{"compound": "interstitial H at the coincidence interface of NiAl(110) with N-terminated wurtzite AlN(000-1)", "system": "energetically preferred site, 0.93 nm² of interface per solute atom, 8:11 surface cells matched at 12.4°, mismatch strain of 3.7% and -2.7% taken up by AlN", "method": "r²SCAN", "remark": "an idealized interface, with no sites tried inside the AlN", "shortest H-Ni distance from the solute [Å]": 1.66, "shortest H-Al distance from the solute [Å]": 1.94, "Bader charge of the H solute [e]": -0.49, "Voronoi volume of the H solute [Å³]": 11.0}